Ca$_6$RuBi$_2$ (P2$_1$/c)
functional: DFT-r2SCAN
energy of formation: -0.44 eV/atom

BaSbSe$_2$F (Pmn2$_1$)
functional: r²SCAN+rVV10
energy of formation: -1.92 eV/atom

MoO$_2$Cl$_2$ (Cc)
functional: DFT-r2SCAN
energy of formation: -1.63 eV/atom
experiment: MoO2Cl2 (phase not stated): formation enthalpy = -171.4 kcal/mol (298 K)

Pt$_2$GaSn (P6$_3$/mmc)
functional: DFT-r2SCAN
energy of formation: -0.52 eV/atom

CsTlCu$_2$O$_2$ (Pmmn)
functional: r²SCAN+U
energy of formation: -0.90 eV/atom

PtVO$_4$ (Cmmm)
functional: r²SCAN+U
energy of formation: -1.62 eV/atom

LiMgAs (F$\bar{4}$3m)
functional: DFT-r2SCAN
energy of formation: -0.57 eV/atom

Mo$_3$Sb$_4$AsTe$_2$ (I4/mmm)
functional: r²SCAN+rVV10
energy of formation: -0.16 eV/atom

B1 GaAs
functional: DFT-r2SCAN
energy of formation: -0.03 eV/atom
experiment: GaAs (zincblende, F-43m): formation enthalpy = -74.1 kJ/mol (298.15 K)

MgGe$_3$Te$_4$ (R$\bar{3}$m)
functional: r²SCAN+rVV10
energy of formation: -0.24 eV/atom

K$_5$La$_3$As$_2$S$_2$ (P$\bar{3}$m1)
functional: r²SCAN+rVV10
energy of formation: -1.34 eV/atom

Hf3Ta2CuSn3 (P63/mcm)
functional: DFT-r2SCAN
energy of formation: -0.31 eV/atom